Simulation summary

Crystal  Theory  Remark  ρ_a(295 K), phonon-limited [μΩ cm]  Phonon-limited electrical resistivity along c at 295 K [μΩ cm]  Phonon-limited electrical resistivity at 295 K from the direction-averaged conductivity [μΩ cm]  Carrier mean free path of the electrons at 295 K, as the ρλ product over the electron-phonon resistivity [nm]
γ-titanium monoaluminide  r²SCAN + Boltzmann transport with electron-phonon scattering  this method missed its lab check  13.9  25.6  16.4  5.43